Crystal	Symmetry	Case	Theory	Remark	Result
zinc-blende gallium monoarsenide	-	C-vacancy pair (CAs–VAs), minimum-energy configuration at every charge state	r2SCAN	-	(+2/0) level relative to the valence band maximum 0.02 eV; pressure coefficient of the (+2/0) transition level relative to the valence band maximum -93 meV/GPa; pressure coefficient of the (+2/0) transition level relative to the conduction band, as depth below the CBM 203 meV/GPa
methylated amorphous SiO2 (a model of SiOCH), with 2.8 Si-CH3 and 1.4 OH per nm²	-	reaction O-H* + Ru(tmm)(CO)3 → O-Ru(CO)3(tmm·H)* (Ru(tmm)(CO)3 = tricarbonyl(trimethylenemethane)ruthenium), 1.45 nm² cell, gas at 10 Pa	transition-state theory on r²SCAN+rVV10	this method missed its lab check on sticking probabilities; one patch of a glass that a learned potential made; the product can fall back, so it assumes a further step that takes 1 s; the saddle may be that of another motion; the slab may have a lower form	log₁₀ of the net reaction rate per surface site (s⁻¹) at 150 °C, side reactions ignored -6.7; log₁₀ of the net reaction rate per surface site (s⁻¹) at 250 °C, side reactions ignored -7.0; log₁₀ of the net reaction rate per surface site (s⁻¹) at 350 °C, side reactions ignored -8.0; log₁₀ of the net reaction rate per surface site (s⁻¹) at 450 °C, side reactions ignored -8.8
rock salt AlN with Zn on 16.7% of the cation sites and Hf on 16.7% of the cation sites	-	stress-free, one quasi-random Al32Zn8Hf8N48 cell	r2SCAN	not checked against measurements	lattice constant a 4.205 angstrom
Pca2₁ Hf₀.₅Zr₀.₅O₂ with 6.25% Ga on cation sites, compensated by vacancies on 1.56% of O sites	-	ε = +1% (biaxial), (001) film, Hf₁₅Zr₁₅Ga₂O₆₃ SQS supercell, uniform P reversal along the tetragonal-mediated path	PBEsol	the same calculation in r2SCAN+rVV10 missed its lab check; the tetragonal structure is distorted; real films switch at far lower fields	intrinsic coercive field from max. dE/dP along the path, forward switching 7.8 MV/cm; backward-switching intrinsic E_c, from the steepest gradient of the energy–polarization path 6.9 MV/cm
conversion of Al(CH₃CH(CH₂)CH₃)I2(ad) to Al(CH₃CH(CH₂)CH₃)I(ad) + I(ad) on the mixed Al/Sc termination of Al₃Sc(111)	-	-	harmonic transition-state theory on rev-vdW-DF2	this method missed its lab check on barriers	200 °C forward rate constant, log10(k/s⁻¹) 11.2; 300 °C forward rate constant, log10(k/s⁻¹) 11.4; 400 °C forward rate constant, log10(k/s⁻¹) 11.5; base-10 logarithm of the per-site reverse rate constant in s⁻¹ at 300 °C and unit coverages 10.2; base-10 logarithm of the reactive sticking coefficient at 300 °C 0.0
barium metatitanate	P4mm, no. 99	tetragonal perovskite structure, in tension along [110], other stresses relaxed	r2SCAN	in r2SCAN the structure is unstable, or nearly so, even before it's strained	transverse strain ε_⊥ orthogonal to [001] and the load under an applied tensile strain of 15% -0.1 %; transverse strain ε_⊥ orthogonal to [001] and the load under an applied tensile strain of 17.5% 0.0 %; transverse strain ε_⊥ orthogonal to [001] and the load under an applied tensile strain of 20% 0.1 %; transverse strain ε_⊥ orthogonal to [001] and the load under an applied tensile strain of 22.5% 0.2 %; transverse strain ε_⊥ orthogonal to [001] and the load under an applied tensile strain of 25% 0.4 %; transverse strain ε_⊥ orthogonal to [001] and the load under an applied tensile strain of 27.5% 0.6 %
silicon-doped phosphorene, silicon on the phosphorus site, free-standing monolayer	-	-	HSE06	-	stable charge state at midgap Fermi level 0.00 e; maximum stable charge state 0.00 e; lower limit of the stable charge-state range -1 e
CCHC(C)CHCHCC adsorbed on the Ru(0001) surface precovered with 3.9 × 10^14 O atoms/cm²	-	surface cell area 1.02 nm²	r²SCAN+rVV10//rev-vdW-DF2	the same calculation in rev-vdW-DF2 missed its lab check on clean surfaces; the layer rearranges into a higher form than its reference, and a lower one may exist	energy of formation from CH₄(g) and H₂(g) 10.78 eV; ΔE_ads relative to the clean surface (positive = weaker adsorption) 1.65 eV
gaseous Se(OH)(OiPr)	-	name: hydroxo(isopropoxo)selenium	ωB97M-V//ωB97X-D3(BJ)	the ion is at best metastable	cation energy change on optimisation from the neutral molecule's geometry -0.47 eV
free pair of neutral neon and iron atoms	-	lowest electronic state found, relative to the separated-atom limit	scalar-relativistic CCSD(T)	not checked against measurements	pair potential V(r) at r = 2.8 Å 0.127 eV
free pair of neutral iodine and tantalum atoms	-	head-on impact, CM-frame energies, lowest electronic state obtained	scalar-relativistic LDA	not checked against measurements; lacks spin-orbit coupling, which matters here	r_min(E = 1 eV) 1.975 angstrom; r_min(E = 3 eV) 1.907 angstrom; r_min(E = 10 eV) 1.756 angstrom; r_min(E = 30 eV) 1.546 angstrom; r_min(E = 100 eV) 1.260 angstrom
ZrO₂:Gd,Ce (antipolar Pbca, Gd = 6.25% of cations, Ce = 3.12% of cations, compensating V_O = 1.56% of O sites)	-	zero pressure, one Zr₂₉Gd₂CeO₆₃ SQS	PBEsol	not checked against measurements	smallest of the three pseudocubic lattice parameters 5.064 angstrom; b_pc (a_pc ≤ b_pc ≤ c_pc) 5.124 angstrom; length of the longest pseudocubic cell edge 5.268 angstrom
H-covered Si(110) with one adatom bound to each topmost Si	-	etch step (*Si)(*SiH)SiH2 + H(g) → (*Si)SiH3 + *SiH• (H• breaking the Si-Si chain bond; once the site has reacted with 1 H2), 1.25 nm² surface cell	r²SCAN+rVV10	not checked against measurements	ΔE_r for the best of the sites examined (separated reactants to product) -0.95 eV
the gas-phase reaction Pd(dmp)2 → Pd(dmp) + dmp	-	dmp: 3-dimethylaminopropyl	a collision-limit estimate on ωB97M(2)//PBE0-D3(BJ)	not checked against measurements	upper limit of log10 k∞ (k∞ in s⁻¹) at 200 °C -17.2; upper limit of log10 k∞ (k∞ in s⁻¹) at 300 °C -10.2; upper limit of log10 k∞ (k∞ in s⁻¹) at 400 °C -5.3
HfZrO4	Pc	C on O's site next to Mg on Hf's site, polar orthorhombic phase, Hf and Zr in alternate (001) planes, charge +2, on the O site with 2 Hf at 2.04 to 2.13 Å and 1 Zr at 2.17 Å	r2SCAN	such values missed their lab check	O 1s BE shift vs. the defect-free crystal in the initial-state approximation (single atom 3.2 Å from the defect centre, 3rd highest in value of 4 environments at this distance) -0.04 eV; initial-state ΔE_B(O 1s) w.r.t. perfect crystal (one atom at r = 3.2 Å from defect center, 2nd highest value of 4 site types at this r) 0.23 eV; initial-state O 1s core-level binding-energy shift relative to the perfect crystal (single atom 3.2 Å from the defect center, highest value among 4 inequivalent sites at that distance) 0.41 eV; initial-state shift in O 1s core-electron binding energy (ΔCEBE) from its perfect-crystal value, for a single atom 3.4 Å from the defect center 0.41 eV; initial-state shift in O 1s core-electron binding energy (ΔCEBE) from its perfect-crystal value, for a single atom 3.5 Å from the defect center 0.30 eV; initial-state shift in O 1s core-electron binding energy (ΔCEBE) from its perfect-crystal value, for a single atom 3.6 Å from the defect center 0.57 eV
dissociative electron attachment to gas-phase CoFCl₂ yielding CoFCl⁻ + Cl	-	-	B2GP-PLYP-D3(BJ)//ωB97X-D3(BJ)	not checked against measurements; spin-contaminated	0 K thermochemical threshold energy -0.39 eV
gas-phase ion-pair formation e⁻ + Ir(allyl)(CO)3 → Ir(CO)3⁻ + allyl⁺ + e⁻	-	-	PBE0-D3(BJ)//ωB97X-D3(BJ)	not checked against measurements	0 K thermochemical threshold energy 8.39 eV
amorphous In-Ga-Zn oxide (In:Ga:Zn = 2:1:1)	-	In atom (bonded to 4 O; to 5 O without the defect; 2.79 Å from the defect) at an O vacancy (charge +2; the missing O was bonded to 3 In and 1 Zn; nearest metals Zn at 2.1 Å, In at 2.2 Å, In at 2.8 Å, In at 2.9 Å and Ga at 3.1 Å)	HSE06 on r²SCAN geometries	such values missed their lab check, which had only other elements; a learned potential made the glass; includes a lasting rearrangement of the glass	¹¹⁵In C_Q 208 MHz
4H-SiC	P63mc	interstitial N, 4H polytype, charge 0, spin 1/2, about Cs symmetry, nucleus: C with 1 N at 1.37 Å and 2 Si at 1.79 Å, with the most spin	DD-PBE0 on HSE06 geometries	-	A_iso(¹³C) 57.3 MHz; b(¹³C) (where A∥ = a + 2b) 63.0 MHz; site spin magnetisation (Voronoi-cell integration) 0.646 electrons
hydroxylated monoclinic HfO2(-111), with 2.3 terminal OH, 2.3 bridging OH and 2.3 H2O per nm²	-	etch step *Hf + *OH + HF(g) + HF(g) → *Hf-F + HF(g) + H2O(g) (HF turning OH into H2O, with a second HF as the proton's relay), 1.31 nm² cell	r²SCAN+rVV10	not checked against measurements	energy of the separated products relative to the separated reactants -0.26 eV; reaction energy from the separated reactants to the separated products, at the best site found -0.50 eV
isolated Ba⁰–Ba⁰ atom pair	-	lowest electronic state found, interaction energy divided by the bare nuclear Coulomb repulsion	scalar-relativistic r²SCAN	not checked against measurements	interatomic screening function at 1.4 Å separation 0.00288; interatomic screening function at 1.5 Å separation 0.00223; interatomic screening function at 1.6 Å separation 0.00171; interatomic screening function at 1.8 Å separation 0.000991; interatomic screening function at 2 Å separation 0.000559; interatomic screening function at 2.2 Å separation 0.000296
an isolated pair of neutral Cl and Te atoms	-	lowest electronic state found, spin-unrestricted	scalar-relativistic r²SCAN	-	total spin squared ⟨S²⟩ at an interatomic distance of 0.6 Å 3.76; total spin squared ⟨S²⟩ at an interatomic distance of 0.7 Å 3.76; total spin squared ⟨S²⟩ at an interatomic distance of 0.8 Å 3.76; total spin squared ⟨S²⟩ at an interatomic distance of 0.9 Å 0.76; total spin squared ⟨S²⟩ at an interatomic distance of 1 Å 0.76; total spin squared ⟨S²⟩ at an interatomic distance of 1.1 Å 0.76
Cu(allyl)(g) → Cu(g) + allyl(g)	-	-	CCSD(T)//ωB97X-D3(BJ)	not checked against measurements	bond dissociation energy at 0 K 1.95 eV
rutile germanium(IV) oxide	P4₂/mnm, no. 136	F-vacancy pair (FO–VGe), minimum-energy configuration at every charge state	HSE06	the supercell may bias an open shell's anisotropy; not checked against measurements	lowest of the three principal elastic dipole components, charge -2, Fermi level pinned to the VBM (positive = lattice dilation) 2.0 eV; middle of the three eigenvalues of the elastic dipole P, charge state q = -2, Fermi level pinned at the VBM, P > 0 for expansion 9.5 eV; largest principal value of the elastic dipole tensor in charge state -2 with the Fermi level at the VBM (positive for lattice expansion) 15.0 eV